DFT results

Hg2SSe (space group Pmc21) was studied in PET-OMat-S (machine-learned potential), where its volume per atom equals 28.9 Å^3/atom. As measured, unstrained W2C (hexagonal) has a density of 17.2 g/cm³ (theoretical density). As measured, unstrained W2C (ε-Fe2N type, P-31m) has a = 5.184, c = 4.721 Å (powder, quenched from 2370-2670 K, neutron diffraction). epsilon-ditungsten carbide (under biaxial strain of -1.5% in the (0001) plane) was studied in r2SCAN, where its lattice parameter a equals 5.155 Å, its c equals 4.825 Å, its calculated density equals 17.03 g/cc, its mean nearest-neighbour distance equals 2.090 Å, its shortest center-to-vertex distance in the W coordination polyhedron equals 2.084 Å and its longest W bond length in the first coordination shell equals 2.111 Å. Within PBEsol, orthorhombic AgCu₃O₂ (space group Cmce) (-2% axial strain in the [100] direction) is found to have a volume per atom of 13.8 Å^3/atom. Within PBE, cubic Ni₄Si₄Sm₃ (space group I4̄3m) is found to have a volume per atom of 17.2 Å^3/atom. tetragonal ordered Sc₀.₂₅In₀.₂₅Al₀.₅N (space group I4̄) was studied in optB88-vdW, where its volume per atom equals 12.7 Å^3/atom. A 2D sheet of ordered PbS₀.₅Se₀.₅ was studied in PBEsol (remark: doubtful; without LO-TO splitting), where its top zone-centre optical mode equals 249 cm⁻¹. MoWTe4 (space group P-6m2) was studied in PBE (remark: doubtful), where its hole eff. mass (directional harmonic avg.) equals 0.558 m_0. hexagonal CoCu₂Se₃ (space group P6̄m2) was studied in AM05, where its magnetic moment per atom equals 0.32 μB/atom. monoclinic CoO₃Zn₂ (space group Cm) was studied in LDA, where its volume per atom equals 11.2 Å^3/atom. Within PBEsol, tetragonal As₂Fe₂LiZn (space group P4mm) is found to have a volume per atom of 13.9 Å^3/atom. B2NP (space group Cmm2) was studied in PBE+D3(BJ), where its wavenumber of the lowest-lying optical phonon at the Brillouin zone centre (negative if imaginary) equals 69.00 cm⁻¹. Within PBE, monoclinic silver phosphate (space group C2/c) is found to have a conduction-band effective mass of 0.59 m_0.